Calculated properties

a polar Pca2_1 ZrO<sub>2</sub>(001) slab between the (110) faces of two tungsten electrodes shorted together (8 cation planes thick, bcc W strained to fit the film, abrupt single-domain model, polarization counted from cubic fluorite, with 1/2 H added for each outermost cation at its top interface, polarized away from the top interface, at the interface that the polarization points toward) was studied in r2SCAN+rVV10 (remark: not checked against measurements), where its areal density of contacts between oxygen in the film and tungsten in the electrode equals 8.8 per nm², its shortest contact distance between film O and electrode W atoms equals 2.01 Å, its average length of interfacial contacts between O atoms of the film and W atoms of the electrode equals 2.08 Å, its areal density of contacts between zirconium in the film and tungsten in the electrode equals 28.8 per nm², its shortest contact distance between film Zr and electrode W atoms equals 2.84 Å and its average length of interfacial contacts between Zr atoms of the film and W atoms of the electrode equals 3.26 Å.